First-principles data

Within r2SCAN molecular dynamics, one impact of a neutral 5 eV O atom on NH2/NH-terminated amorphous Si3N4 after structural rearrangement (perpendicular impact, aimed 1.12 Å laterally from a N atom lying 4.2 Å beneath the top and 0.41 Å from a Si atom 5.2 Å beneath the top, 0 K slab) (remark: not checked against measurements; one trajectory, not a mean; a learned potential made the glass) is found to have a relaxed depth of the O that stays below the host's highest atom, negative above it of 4.0 Å, a count of broken slab bonds among the remaining atoms after relaxation of 1 and a number of new slab bonds among the atoms that stay, after relaxing of 0.00.